First-principles data

the Si vacancy on Si-terminated C11b WSi2(101), ideal cut, lowest-energy termination / GGA-PBEsol (remark: the same calculation in r2SCAN missed its lab check on pure metals' adatoms; this ideal face wouldn't be stable in equilibrium; may not be converged with the cell's size) / diffusion activation energy parallel to [010], including the defect formation energy, for the stoichiometric crystal at 300 °C 3.22 eV / activation energy Q for diffusion transverse to [010], formation plus migration, at exact stoichiometry and 300 °C 3.61 eV
hydroxyl-terminated monoclinic-phase ZrO2(001) carrying 7.5 bridging OH groups per nm², after 7.5 OH groups per nm² were each replaced by one Cl, reaction OH(surface) + 1/2 Cl2(g) → Cl(surface) + 1/2 O2(g) + 1/2 H2(g), lateral cell area of 1.07 nm² / rev-vdW-DF2//r2SCAN+rVV10 (remark: not checked against measurements) / integral reaction energy at this coverage, averaged from zero coverage 1.64 eV
Cu substituting for Si at the Σ9 (221)[1-10] symmetric tilt grain boundary in fluorite CoSi2, most open Si substitutional site, solute coverage 1/1.27 nm⁻² / r²SCAN (remark: not checked against measurements) / segregation energy E_seg (zero: solute substituting in bulk CoSi2, negative: bound) -0.61 eV
amorphous In-Ga-O with In:Ga = 2:1, O atom (bonded to 3 In and 1 Ga; 3.40 Å from the defect) at interstitial H (charge -1; as a hydroxyl; nearest metals In at 2.6 Å, In at 2.6 Å, In at 2.6 Å, Ga at 2.8 Å and In at 2.9 Å) / LAK on r2SCAN geometries (remark: such values missed their lab check; a learned potential made the glass; it may ionize in a larger cell; metals trap two of the electrons, and in HSE06 such forms are almost never as stable as charge +1) / ¹⁷O quadrupolar coupling constant C_Q -1.81 MHz
Mo(PhEt)2 adsorbed on Mo(110) precovered with 4.6 H per nm², 1.75 nm² cell, PhEt: ethylbenzene / RPBE//rev-vdW-DF2 (remark: the same calculation in rev-vdW-DF2 missed its lab check on clean surfaces) / E_ad (negative = bound) 0.33 eV / change in adsorption energy relative to the clean surface (positive = weaker binding) 0.11 eV
alpha-quartz GeO2 [P3_121, no. 152], Y substitutional on Ge neighboring a P substitutional on Ge, charge +1, spin 1/2, about C1 symmetry, nucleus: Ge with 4 O at 1.74 Å, 3.68 Å from the atom with the most spin / HSE (remark: a lower, rearranged state exists; the isotropic part lacks core polarization) / smallest-magnitude principal value of the ⁷³Ge hyperfine tensor 0.52 MHz / principal HFCC A(⁷³Ge), intermediate in magnitude 0.67 MHz / principal component of A(⁷³Ge) with the largest absolute value 0.69 MHz
bare, distorted (100) surface of cubic TaN, surface Ta atom (bonded to 5 N, and to Cl of the adsorbate; 0.6 Å below the adsorbate-free surface's top heavy atom; one of 2 alike) beside intact adsorbed BCl3, coverage 0.65 × 10¹⁴ cm⁻² / RPBE ΔSCF on r2SCAN+rVV10 geometries (remark: its lab check passed, but had no case like this; the thin slab distorts; the surface is metastable, as it has a lower form; the slab is probably too thin, so it may be 0.4 eV off; a bond of the surface opens) / binding energy offset of the tantalum 4f7/2 photoemission peak from the substrate's own peak -0.18 eV
(001) facet of monoclinic-phase HfO2, fluorinated to 7.6 bridging F per nm², Cl atom (bonded to Hf of the surface) of reacted SiCl4 (split into Cl3Si (on Hf and O) and Cl (on Hf)), coverage 0.95 × 10¹⁴ cm⁻² / r2SCAN on r2SCAN+rVV10 geometries (remark: one of several forms of this termination; the surface is metastable, as it has a lower form; other products may be lower) / ground-state partial charge on Cl from Bader analysis -0.64 e / final-state Bader charge of Cl, including the core-hole charge 0.07 e / Bader electrons gained by the adsorbate upon core-hole creation (overestimates the charge transfer) 0.24
H2O on Ru/Si-terminated RuSi(110) (CsCl type) with 14.4 Si/nm² precoverage, simulation cell of 0.97 nm² in the surface plane / optB88-vdW//rev-vdW-DF2 (remark: the same calculation in rev-vdW-DF2 missed its lab check on clean surfaces; it binds differently on the clean surface) / change in adsorption energy relative to the clean surface (positive = weaker binding) 0.20 eV
interfacial Zn at coincident Mo(110)/3C-SiC(111) (Si-terminated), ground-state solute site, one solute per 0.84 nm² of interface, lattice-matched at 6:5 surface cells with a 19.5° twist, SiC strained by 2.3% and 0.2% / r²SCAN (remark: an idealized interface, with no sites tried inside the SiC) / minimum Zn-Mo distance from the solute 2.55 angstrom / Bader charge of the Zn solute -0.31 e / Voronoi polyhedral volume of the Zn solute atom 16.0 Å^3
β-Si3N4 [P6_3/m, no. 176], missing N atom neighboring a Hf substitutional on Si, N site, CN = 3 (Si), d_avg = 1.74 Å, M = 1 μB (q = -2), 0 μB (q = -3) / HISS (remark: such values missed their lab check) / free-to-bound emission linewidth at 0 K (hole capture in charge state -3) 0.65 eV
TiN(001)/amorphous ZrO2/TiN(001) with an excess of 5.2 O atoms nm⁻², Zr atom (bonded to 5 O at 2.06 to 2.33 Å and 2 N at 2.09 to 2.73 Å; bonded to the added N; 2.7 Å into the amorphous ZrO2 from the electrode's outer plane) at N on O's site (2.0 Å into the amorphous ZrO2 from the electrode's outer plane) in a stack / r²SCAN (remark: one small model of the interface) / Bader partial charge q of zirconium (ground state) 2.60 e / number of screening electrons drawn onto the core-hole atom in states within roughly 1 eV of the Fermi energy 0.18
amorphous In-Zn-O with In:Zn = 5:1, O atom (bonded to 3 In and 1 Zn; to 4 In without the defect; 3.19 Å from the defect) at an O vacancy holding two H (charge 0; as two H on metals; the missing O was bonded to 3 In; nearest metals In at 1.8 Å, In at 2.3 Å, In at 2.4 Å, In at 3.1 Å and In at 3.3 Å) / LAK on r2SCAN geometries (remark: such values missed their lab check; a learned potential made the glass) / ¹⁷O quadrupolar coupling constant C_Q 1.72 MHz
the transition state of the gas-phase protolysis MoHCp2(OH) + H2O → MoCp2(OH)2 + H2, singlet path / ωB97X-D3(BJ) / breaking Mo–H bond length 1.83 angstrom / MBO(Mo–H) for the breaking bond 0.51 / breaking H–O bond length 1.28 angstrom / MBO(H–O) for the breaking bond 0.35 / incipient Mo–O bond distance 2.08 angstrom / Mayer bond index for the forming Mo-O bond 0.65
cubic OsSi [Pm-3m, no. 221], freestanding 0.79-nm-diameter nanowire oriented along the [110] direction, 16 atoms/cell, cell formula Os8Si8, 300 K, I ∥ wire axis / r²SCAN (remark: not checked against measurements; magnetic here, unlike the bulk, perhaps spuriously) / ballistic Landauer conductance at μ − E_F = -0.2 eV 5.66 G₀ / ballistic Landauer conductance at μ − E_F = -0.1 eV 5.36 G₀ / ballistic Landauer conductance at μ − E_F = +0.1 eV 5.34 G₀ / ballistic Landauer conductance at μ − E_F = +0.2 eV 5.14 G₀
hydrogen interstitial near the heterointerface of an amorphous La2O3 film on amorphous SiO2, 1.6 Å from interface 1 in a-La2O3, coordinated by 1 La and 1 O in the +1 charge state and by 3 La in the -1 charge state / HISS (remark: one site in one model; a metastable level in HSE06; the H stays a proton, with its electrons on the stack's own atoms; not converged with the cell's size; its depth differs with its charge; the same calculation in HSE06 missed its lab check) / trap energy E_T − E_V for the 0/-1 transition, with respect to the a-La2O3 valence band 2.21 eV
the gas-phase dissociation VH(NHMe)3 → VH(NHMe)2 + NHMe / PBE0-D3(BJ)//ωB97X-D3(BJ) (remark: not checked against measurements) / bond strength (BDE, 0 K) 3.02 eV
Al_5 cluster on the clean RuAl(110) surface, lowest-energy isomer identified, without surface reaction / GGA-PBEsol (remark: the same calculation in r2SCAN+rVV10 missed its lab check; a larger cell may hold a lower, longer shape) / −E_form per atom of the adsorbed cluster, relative to isolated adatoms (positive = stable) -0.03 eV / ΔE for detaching one adatom to infinite separation on the surface 0.09 eV / excess energy per atom relative to the bulk metal -0.74 eV / E_b = (E_slab + n E_atom − E_cluster/slab)/n 4.55 eV / energy required to break up into separate 3- and 2-atom clusters on the surface -0.21 eV
the reaction CNH2* → NH2* + C* on Sc/Si-terminated ScSi(010) (axes c < a < b) / r2SCAN+rVV10//rev-vdW-DF2 (remark: the same calculation in rev-vdW-DF2 missed its lab check) / activation barrier relative to the adsorbed reactant 0.87 eV
(0001) surface of ruthenium carrying 4.0 O per nm² on the terrace, etch step *RuO3 + *O → RuO4(g) (the Ru is an adatom, and takes O from the terrace), lateral cell area of 1.01 nm² / r2SCAN+rVV10 (remark: not checked against measurements; a lower path may exist; other bonds change too; the saddle may be that of another motion) / overall energy barrier, desorption included (largest energy rise from any state to any later state) 5.16 eV
a-InGaZnO4 (cooling rate 3 K/ps), Ga atom (bonded to 4 O; 3.79 Å from the defect) at interstitial H (charge +1; as a hydroxyl; nearest metals Ga at 2.5 Å, In at 2.7 Å, Ga at 2.9 Å, In at 3.1 Å and Zn at 3.1 Å) / r²SCAN (remark: not checked against measurements; a learned potential made the glass; without the cell's charged background, about 0.2 eV higher per unit of positive charge; with the core hole its sign may differ) / initial-state Ga 1s core-level shift (CLS) from the mean Ga binding energy in the defect-free film 0.04 eV / initial-state ΔBE(Ga 1s) vs. the same atom without the defect 0.13 eV
Y/Mo co-substituted Pca2₁ ZrO2 (Y on 6.25% of cation sites, Mo on 3.12% of cation sites), no applied stress, one SQS realization with cell contents Zr29Y2MoO64 / DFT-LDA (remark: not checked against measurements) / average high-frequency dielectric constant ε_∞ 5.58
a shorted capacitor of polar (Pca21) Hf0.5Zr0.5O2 (001) between Mo(110) electrodes, 8 cation planes thick, ordered alloy, bcc Mo strained to fit the film, abrupt single-domain model, polarization counted from cubic fluorite, with Ti in place of all the outermost cations at its top interface, polarized away from the top interface / TASK on r2SCAN+rVV10 geometries (remark: not checked against measurements) / E_z in the film (+z along the out-of-plane polarization) 2.4 MV/cm
amorphous In-Zn-O with In:Zn = 2:1, O atom (neighbours In at 2.12 Å (which has 5 O), In at 2.18 Å (6 O), In at 2.22 Å (5 O), In at 2.23 Å (6 O); 2.38 Å from the defect) at an O vacancy (charge +2; the missing O was bonded to 3 In and 1 Zn; nearest metals Zn at 1.9 Å, In at 2.1 Å, In at 2.4 Å, In at 2.9 Å and In at 3.3 Å) / LAK with a full core hole on r2SCAN geometries (remark: such values missed their lab check; a learned potential made the glass; includes a lasting rearrangement of the glass) / O K-edge XANES onset shift (same atom, with defect minus without) 0.37 eV / shift in the center of gravity of the O K-edge absorption relative to the same atom without the defect -0.20 eV
amorphous In-Ga-Zn oxide (In:Ga:Zn = 1:3:6), O atom (bonded to 3 In and 1 Zn; 3.42 Å from the defect) at interstitial H (charge -1; as H on metal; nearest metals Zn at 1.6 Å, Zn at 1.8 Å, Ga at 2.5 Å, Zn at 3.1 Å and In at 3.2 Å) / r²SCAN (remark: not checked against measurements; a learned potential made the glass; usually not the lowest form at this charge; without the cell's charged background, about 0.2 eV higher per unit of positive charge; with the core hole its sign may differ) / initial-state O 1s core-level shift (CLS) from the mean O binding energy in the defect-free film -0.41 eV / initial-state ΔBE(O 1s) vs. the same atom without the defect -0.09 eV
α-cristobalite SiO2(101) surface with 4.9 single silanol groups per nm², O atom (in C4H13N2O3Si; bonded to O and Si) of the adsorbed product of the step O-SiH(NMe2)2* + O3 → O-Si(NMe2)2(OOOH)* (earlier: SiH(NMe2)3 binds at O-H and loses NMe2 as HNMe2), coverage 0.61 × 10¹⁴ cm⁻² / r2SCAN+rVV10 (remark: the product may have lower forms) / length of the O–O bond 1.47 angstrom / d(O–Si) 1.67 angstrom / vertical distance above the highest heavy atom of the adsorbate-free surface 2.5 angstrom
CO adsorbed on Ge(110), with one H on each top Ge atom, coverage 0.74 per nm², intact / rev-vdW-DF2//r2SCAN+rVV10 (remark: not checked against measurements) / energy of adsorption, negative when adsorption is favorable -0.09 eV
wurtzite AlN, As substitutional on N, net magnetization 1 μB (q = +3), 2 μB (q = +2) / HSE (remark: the spin is unsure) / configuration-coordinate difference ΔQ between the q = +3 and q = +2 equilibrium geometries 6.14 amu^½ Å / largest atomic displacement between the +3 and +2 charge states 0.66 angstrom
W on Ga's site with added H near the interface of amorphous Al2O3 on β-Ga2O3(-201), depth 0.3 Å in β-Ga2O3 (from interface 1) / HSE (remark: one site in one model; the passivant doesn't stay bonded at the defect; not checked against measurements) / binding energy (positive if bound) relative to interstitial H 4.3 Å into the β-Ga2O3 (Fermi level at the VBM of β-Ga2O3) -0.06 eV / binding energy (positive if bound) relative to interstitial H 4.3 Å into the β-Ga2O3 (Fermi level at mid-gap of β-Ga2O3) -0.06 eV
amorphous multicomponent oxide with In, Ga and Zn cations in a mole ratio of 4:1:1, O atom (of those within 4 Å) whose 1s level changes most at an O vacancy (charge +2) / LAK ΔSCF on r2SCAN geometries (remark: not checked against measurements; a learned potential made the glass; without the cell's charged background, about 0.2 eV higher per unit of positive charge; some sites include a lasting rearrangement of the glass) / ΔE_B(O 1s) relative to the O average in the defect-free film (mean of 31 sites) 0.37 eV / O 1s BE shift vs. the defect-free film's O mean (lowest of 31 sites) -0.76 eV / E_b(O 1s, highest of 31 sites) − E_b(O 1s, defect-free film mean) 1.09 eV / average O 1s binding energy of the 5 sites bonded to 2 In and 1 Ga minus the average for O in the defect-free film 0.52 eV / mean O 1s binding energy of the 4 sites bound to 2 In, 1 Ga and 1 Zn minus that of all O atoms in the defect-free film 0.71 eV / site-averaged O 1s CLS in 3-fold indium coordination (5 sites, site BE minus mean O BE in the defect-free film) 0.09 eV
3C-SiC [F-43m], B on Si's site / DD-RSH-CAM (remark: this method missed its lab check on levels) / free-to-bound emission linewidth at 300 K (electron capture in charge state 0) 0.62 eV
the reaction Ir(cod)(Cp)* → Ir(Cp)* + cod* on Ir(211) precovered with 5.5 H per nm², 1.82 nm² cell, cod: 1,5-cyclooctadiene / rev-vdW-DF2 (remark: this method missed its lab check on clean surfaces' barriers; the barrier may be far too high, as the path may not begin at the reactant's lowest pose; DFT didn't follow the whole path) / E_TS − E(gas-phase reactant) -0.63 eV